Simulation summary

Compound; Space group; Functional; Result; experiment
LaCmS3; No. 62; r²SCAN shifted to the HSE06 gap; "real part of the refractive index for E ∥ a at 589 nm 2.89; n (E ∥ b, λ = 589 nm) 2.91; n_c(589 nm) 2.94"; -
AsNb2S10; No. 18; r²SCAN+rVV10 shifted to the HSE06 gap; "real part of the refractive index for E ∥ a at 589 nm 3.08; n (E ∥ b, λ = 589 nm) 2.61; n_c(589 nm) 2.66"; -
ikaite (CaCO3·6H2O); -; r²SCAN+rVV10 shifted to the HSE06 gap; "principal refractive index at 589 nm (36° from a) 1.48; n (E ∥ b, λ = 589 nm) 1.56; refractive index (589 nm, 15° from c) 1.58"; refractive index = 1.535 (monoclinic, at 589 nm, middle principal value)
CuPu2RbSe4; No. 63; r²SCAN+rVV10 shifted to the HSE06 gap; "real part of the refractive index for E ∥ a at 589 nm 2.80; n (E ∥ b, λ = 589 nm) 2.66; n_c(589 nm) 2.87"; -
K4P4Sr2Ti; No. 9; r²SCAN+rVV10 shifted to the HSE06 gap; "principal refractive index at 589 nm (3° from a) 2.87; principal refractive index at 589 nm (axis nearly normal to the ab plane) 2.89; n (E ∥ b, λ = 589 nm) 2.92"; -
BaNiO5Pr2; No. 71; r²SCAN+U shifted to the HSE06 gap; "real part of the refractive index for E ∥ a at 589 nm 2.10; n (E ∥ b, λ = 589 nm) 2.08; n_c(589 nm) 2.13"; -
Na3Cd2CoO6; C2/m; r²SCAN+U shifted to the HSE06 gap; "n (E ∥ b, λ = 589 nm) 1.05; n (λ = 589 nm, E nearly ⊥ bc) 2.23; refractive index (589 nm, 8° from c) 2.46"; -
C16H20N2O8; No. 2; r²SCAN+rVV10 shifted to the HSE06 gap; "refractive index (589 nm, 31° from c) 1.51; refractive index n at 32° from [010] (λ = 589 nm) 1.92; refractive index n at 58° from [010] (λ = 589 nm) 2.91"; -
BaCs2Cu2F7; No. 139; r²SCAN shifted to the HSE06 gap; "ordinary refractive index at 589 nm 1.47; n_c(589 nm) 1.11"; -
AlBaSe4Y; No. 11; r²SCAN+rVV10 shifted to the HSE06 gap; "principal refractive index at 589 nm (49° from a) 2.55; n (E ∥ b, λ = 589 nm) 2.55; refractive index (589 nm, 31° from c) 2.61"; -
Br6LiNaU; No. 163; r²SCAN+U shifted to the HSE06 gap; "ordinary refractive index at 589 nm 1.87; n_c(589 nm) 1.84"; -
CuCo5O8; R-3m; r²SCAN+U shifted to the HSE06 gap; "ordinary refractive index at 589 nm 2.98; n_c(589 nm) 3.10"; -
CeRb4Te8U3; No. 166; r²SCAN+rVV10 shifted to the HSE06 gap; "ordinary refractive index at 589 nm 2.25; n_c(589 nm) 2.41"; -
BaMo4O16Yb2; No. 15; r²SCAN shifted to the HSE06 gap; "n (E ∥ b, λ = 589 nm) 1.98; refractive index (589 nm, 40° from c) 1.98; principal refractive index at 589 nm (42° from a) 1.99"; -
Cs2ReI2Cl4; I4/mmm; r²SCAN+rVV10 shifted to the HSE06 gap; "ordinary refractive index at 589 nm 2.00; n_c(589 nm) 2.26"; -
C10H12Cl2N4O2Zn; P-1; r²SCAN+rVV10 shifted to the HSE06 gap; "refractive index (589 nm, 56° from c) 1.56; refractive index n at 36° from [010] (λ = 589 nm) 1.87; refractive index (589 nm, 35° from c) 1.90"; -
Ba2BiFeS5; No. 62; r²SCAN+rVV10 shifted to the HSE06 gap; "real part of the refractive index for E ∥ a at 589 nm 2.77; n (E ∥ b, λ = 589 nm) 2.76; n_c(589 nm) 2.82"; -
CsNi2S3; P-3m1; r²SCAN shifted to the HSE06 gap; "ordinary refractive index at 589 nm 3.55; n_c(589 nm) 2.68"; -
K3CeY2S6; C2/m; r²SCAN+rVV10 shifted to the HSE06 gap; "n(589 nm, E ⊥ ab) 1.98; real part of the refractive index for E ∥ a at 589 nm 2.08; n (E ∥ b, λ = 589 nm) 2.08"; -
Cu2I6Tc; No. 148; r²SCAN+rVV10 shifted to the HSE06 gap; "ordinary refractive index at 589 nm 2.66; n_c(589 nm) 2.82"; -
CaOSZn; No. 29; r²SCAN shifted to the HSE06 gap; "real part of the refractive index for E ∥ a at 589 nm 2.07; n (E ∥ b, λ = 589 nm) 2.13; n_c(589 nm) 2.09"; -
BaCu2Se2; No. 139; r²SCAN shifted to the HSE06 gap; "ordinary refractive index at 589 nm 3.02; n_c(589 nm) 3.68"; -
Mg2S3Sr; No. 164; r²SCAN shifted to the HSE06 gap; "ordinary refractive index at 589 nm 2.29; n_c(589 nm) 2.31"; -
Bi2S4Sn; No. 12; r²SCAN+rVV10 shifted to the HSE06 gap; "n (E ∥ b, λ = 589 nm) 4.64; principal refractive index at 589 nm (axis nearly normal to the ab plane) 3.75; principal refractive index at 589 nm (3° from a) 4.83"; -